Simulation summary

1. tetragonal rutile SnO₂, Mg-on-Sn substitution, charge -1, spin 1/2, about Cs symmetry, nucleus: Sn with 6 O at 1.99 to 2.17 Å, 2.17 Å from the atom with the most spin: HSE06 (remark: the isotropic part lacks core polarization) tin-119 hyperfine tensor eigenvalue with the smallest absolute value 96.5 MHz, intermediate-magnitude principal component of the tin-119 hyperfine interaction 102 MHz, largest-magnitude ¹¹⁹Sn A-tensor principal component 117 MHz